We ran PBEsol on ordered Hf0.25Zr0.5Ti0.25O2 in No. 2 and found that its enthalpy of mixing ΔH_mix from the C2/m end members HfTi3O8 and HfZr3O8 is 13.07 meV/atom.